Calculated properties

Q: What does HSE03+SOC give for the ScTaCo2Bi2 (110) surface (No. 31) (7.7 Å film)?
A: The calculated lowest direct band-gap energy E_dir is 0.405 eV.

Q: What does OFR2 give for a substitutional Ga impurity at the Ti site in L12 TiPd3 (1 in 8) (remark: doubtful)?
A: The density of states N(E) averaged over approximately EF ± 0.4 eV is 0.302 states/eV per atom.